Computed values

Mo3Ge2 [I4/mcm] by r2SCAN meta-GGA → density 9.57 g/cm^3, energy relative to competing phases 86 meV per atom, energy of cohesion 5.00 eV/atom, electronic DOS g(EF) 0.55 per eV per atom
Sc3Ge [I-4] by r2SCAN meta-GGA → average volume per atom 22.0 Å^3/atom
VSbO4 [I4_1md], start: HSE06 by spin-polarised G0W0 from HSE06 → HSE06+G0W0 offset of the lowest empty d level above the conduction band minimum 1.14 eV
CrW7 [Im-3m] by revTPSS → average volume per atom 15.2 Å^3/atom